Simulation summary

BaSrZrTiO6 in Pmm2 | LDA | calculated minimum vertical band gap: 2.473 eV
K2NiO2 in I4/mmm | SevenNet-l3i5 (machine-learned potential) (remark: without LO-TO splitting) | maximum zone-center phonon frequency (no LO-TO splitting): 844 cm⁻¹
MoWSe4 in P-6m2 | vdW-DF-cx (remark: doubtful: it includes the strain energy of another functional's geometry) | formation energy per atom: -0.6 eV/atom
BaSrMo2O6 in P4/mmm, -3.6% biaxial strain in the (001) plane | PBEsol | cell volume per atom: 12 Å³ per atom
PdAg in Pm | EAM (force field) | cell volume per atom: 16 Å³ per atom
Heusler AuAgZn2, +0.8% biaxial strain in the (001) plane | PBE | near-Fermi-level density of states (DOS, window half-width ≈ 0.2 eV): 0.234 states/eV per atom | average band velocity magnitude at E_F: 14.35 10⁵ m/s | mean biaxial stress (tension positive): -0.199 GPa
Cd2SiGeO6 in R3 | PET-MAD-S 1.6 (machine-learned potential) (remark: without LO-TO splitting) | maximum zone-center phonon frequency (no LO-TO splitting): 748 cm⁻¹
GaAlN2 in P3m1, on the lattice of InAlN2 | PBE0 | calculated band-gap energy: 3.5 eV
Pb2AlNbO6 in P4/mmm | PBEsol | volumetric mass density: 8.634 g/cm³ | average nearest-neighbor distance ⟨d_NN⟩: 2.082 Å | cell length a: 3.942 Å | unit-cell edge length c: 7.800 Å | mean distance between the aluminum site and the 6 closest atoms: 1.955 Å
GaAl5Sb3As3 in P3m1 | r²SCAN | volumetric mass density: 4.210 g/cm³ | average nearest-neighbor distance ⟨d_NN⟩: 2.525 Å | cell length a: 4.195 Å | unit-cell edge length c: 20.57 Å | mean distance between the antimony site and the 4 closest atoms: 2.626 Å
sodium yttrium fluoride in R-3m | PBEsol | Hill-averaged shear modulus G_H: 32.76 GPa | isotropic Young's modulus in the Voigt–Reuss–Hill (VRH) scheme: 82.00 GPa | elastic stiffness coefficient c11: 131.8 GPa | elastic stiffness coefficient c12: 45.80 GPa | elastic stiffness coefficient c13: 26.18 GPa
Hf2ZrSn3N8 in P1 | HSE06@PBE | calculated minimum vertical band gap: 2.283 eV
InAl3N4 in P3m1, at 5 GPa | PBEsol | cell volume per atom: 11 Å³ per atom
Ca2OsH6 in Fm-3m | r²SCAN | calculated minimum vertical band gap: 3.145 eV
HZO in I-4m2 | GW (G0W0 from PBEsol) | calculated band-gap energy: 6.0 eV
MnFePt6 in P4/mmm | PBEsol | near-Fermi-level density of states (DOS, window half-width ≈ 0.2 eV): 0.828 states/eV per atom | spin polarization near the Fermi level: 0.19 % | largest single-site spin moment (m_max): 3.700 μ_B